K2AlNbO5 [#187] | r2SCAN meta-GGA | mass density 3.34 g cm⁻³ | energy relative to competing phases 42 meV/atom | atomisation energy per atom 5.63 eV atom⁻¹
MnF3 [C2/c] | r2SCAN+U | mass density 3.66 g cm⁻³ | energy relative to competing phases -82 meV/atom [experiment: density 3.701 g/cm³ (monoclinic, VF3 type, powder, 291 K, X-ray diffraction)]
GeH2Br2 [#2] | r2SCAN+D4 | mass density 3.31 g cm⁻³ | energy relative to competing phases 37 meV/atom
NaCoSi2O6 [#61] | r2SCAN meta-GGA | mass density 3.91 g cm⁻³ | energy relative to competing phases 48 meV/atom | atomisation energy per atom 5.64 eV atom⁻¹
Ac2O2(NO3)I [#100] | r2SCAN+rVV10 | mass density 6.87 g cm⁻³ | energy relative to competing phases 25 meV/atom | atomisation energy per atom 5.42 eV atom⁻¹
RbNa3Pt2C4 [#11] | r2SCAN+rVV10 | mass density 5.03 g cm⁻³ | energy relative to competing phases 53 meV/atom | atomisation energy per atom 4.82 eV atom⁻¹
BaNi3V2O8(OH)2 [#166] | r2SCAN+U | mass density 4.60 g cm⁻³ | energy relative to competing phases -24 meV/atom
LaAu2GaSi [#107] | r2SCAN meta-GGA | mass density 10.36 g cm⁻³ | energy relative to competing phases -21 meV/atom | atomisation energy per atom 4.38 eV atom⁻¹ | N(EF) 0.34 per eV per atom
RaThO3 [Pnma] | r2SCAN meta-GGA | mass density 8.87 g cm⁻³ | energy relative to competing phases -20 meV/atom | atomisation energy per atom 6.75 eV atom⁻¹
BaFe2O4 [#36] | r2SCAN+U | mass density 4.77 g cm⁻³ | energy relative to competing phases -28 meV/atom [experiment: density 4.806 g/cm³ (orthorhombic, X-ray density, XRD Rietveld refinement)]
Ta8CoTe [#12] | r2SCAN+rVV10 | mass density 14.48 g cm⁻³ | energy relative to competing phases 177 meV/atom | atomisation energy per atom 7.38 eV atom⁻¹ | N(EF) 0.89 per eV per atom
Mo4N3 [#139], NM calculation | r2SCAN meta-GGA | mass density 9.22 g cm⁻³ | atomisation energy per atom 5.51 eV atom⁻¹ | N(EF) 1.002 per eV per atom
EuRhGa2 [#63] | r2SCAN meta-GGA | mass density 8.27 g cm⁻³ | atomisation energy per atom 4.03 eV atom⁻¹ | N(EF) 0.75 per eV per atom
Sr2La2MoO8 [#2] | r2SCAN meta-GGA | mass density 5.98 g cm⁻³ | atomisation energy per atom 6.16 eV atom⁻¹
guanajuatite (Bi2Se3) | DFT (PBE) | mass density 7.12 g cm⁻³ | energy relative to competing phases 25 meV/atom | atomisation energy per atom 2.95 eV atom⁻¹ [experiment: Bi2Se3 (R-3m): density 7.51 g/cm³ (298 K), cohesive energy 2.62 eV per atom (heats of formation)]
Co3Rh4Ga [#229] | r2SCAN meta-GGA | mass density 10.39 g cm⁻³ | atomisation energy per atom 5.04 eV atom⁻¹ | N(EF) 0.57 per eV per atom